First-principles data

Q: What does HSE06 hybrid DFT give for Cs2NaTbCl6 (space group Fm-3m)?
A: The computed electronic gap between occupied and empty levels is 6.210 eV and the maximum local spin moment is 5.890 μB.

Task: estimate the GW (G0W0@r2SCAN) result for LaBiO$_{2}$I$_{2}$ (space group P4mm).
Answer: computed energy gap 2.84 eV

Task: estimate the r2SCAN meta-GGA result for a neutral Al antisite on the P site (Al$_{\mathrm{P}}$) (next to 1 Al and 3 In) in InAlPAs (space group R3m) (32-atom host supercell) (remark: doubtful).
Answer: net spin magnetization integrated over the cell 0.225 μB and maximum local spin moment 0.019 μB

Task: estimate the r2SCAN meta-GGA result for the (100) surface of W2RuNi (space group I4/mmm) (3.8 Å film).
Answer: DOS within ~0.2 eV of E$_{F}$ 1.034 states/eV per atom